Q: What does DFT-PBEsol give for GaAlO3 (Cm) (2 + 2 superlattice)?
A: The mean interatomic distance between aluminum and its 4 nearest neighbouring atoms is 1.775 Å and the mean interatomic distance between gallium and its 4 nearest neighbouring atoms is 1.845 Å.